AlAs4In3 (P-43m), substitutional rhenium on the aluminum site, an ordered alloy, with the pure elements as reservoirs by rev-vdW-DF2 with HSE06 band edges (remark: not checked against measurements) -> formation energy (E_F = E_g/2) 3.52 eV, ground-state defect charge for E_F − E_V = E_g/2 1 e
stibnite antimony trisulfide, zinc at an interstitial site, with the pure elements as reservoirs by HSE06 (remark: a lower state may be missing; not checked against measurements) -> formation energy (E_F = E_g/2) -0.51 eV, ground-state defect charge for E_F − E_V = E_g/2 2 e, energy of formation for net charge +2 with the electron chemical potential at the VBM -2.35 eV, energy of formation for net charge 0 with the electron chemical potential at the VBM -0.14 eV